First-principles data

According to r²SCAN+rVV10, rhombohedral ordered In0.6Ga0.4As0.2Sb0.8 (#160) has a formation energy of -0.21 eV per atom.
At the RPA@r²SCAN level, hexagonal NbAu2 (#191) shows a formation energy of -0.16 eV per atom.